Computed values

According to r²SCAN, GeSiO4 [Cc] has a static dielectric constant of 4.4.

According to GAM, Rb4SSe [P4/mmm, no. 123] (biaxially strained by +0.5% in the (001) plane) has a static dielectric constant of 6.4.

At the r²SCAN level, BaZnOSe [P63mc, no. 186] shows a static dielectric constant of 11.4.

At the r²SCAN level, TaSbO5 [P4/n, no. 85] shows a static dielectric constant of 19.1.

According to PBEsol, Sc2AlN3 [C2/m, no. 12] (remark: doubtful) has a static dielectric constant of 49.1.

According to r²SCAN, MgZnSnO4 [Imma, no. 74] has a static dielectric constant of 9.4.

At the r²SCAN level, SiC2N4 [Pn-3m, no. 224] shows a static dielectric constant of 4.5.

According to BLYP, SrCu2Te2 [I4/mmm, no. 139] (remark: doubtful) has a static dielectric constant of 41.2.

At the PBEsol level, K2Na2SnO4 [C2/m, no. 12] (remark: doubtful) shows a static dielectric constant of 9.1.

At the r²SCAN+D4 level, CsCl (cesium chloride) [P63/mmc, no. 194] shows a static dielectric constant of 5.4. As measured, CsCl (Pm-3m) has a static permittivity of 7.2 (infrared reflectivity oscillator fit).

At the PBEsol level, CsRb2Mg3H9 [R3m] shows a static dielectric constant of 8.5.

At the r²SCAN level, Ba2MgS2I2 [I4/mmm] shows a static dielectric constant of 11.8.

At the r²SCAN level, Sc2AsPO6 [R3m] shows a static dielectric constant of 9.1.

According to PBEsol, KTlH2F4 [I422] has a static dielectric constant of 13.5.

According to PBEsol, Rb2Mg2AsBi [P4mm] (remark: doubtful) has a static dielectric constant of 14.6.

According to PBEsol, Ti2PtNiGe2 [R3m, no. 160] (uniaxial strain ε = +1% along [0001]) (remark: doubtful) has a static dielectric constant of 26.8.